DFT results

elementary step SiH₂I₂* → SiH₂I* + I* on the Si termination of tetragonal WSi₂(112) at 12.9 nm⁻² O precoverage, 1.24 nm² cell / RPBE//rev-vdW-DF2 (remark: the surface itself rearranges; may include a further rebuilding of the surface; only an estimate, as no saddle converged) / reverse activation energy relative to the separately adsorbed products 1.63 eV / apparent activation energy relative to the gas-phase reactant 2.14 eV